Simulation summary

Formula & System & Functional & Remark & Formation energy ΔE$_f$ with the Fermi level at the center of the bandgap [eV] \\
\hline
alpha-ZnP$_2$ & V$_\text{Zn}$ center, in the growth regime where the defect forms most readily & r2SCAN with HSE06 band edges & further charges may be stable & 2.03 \\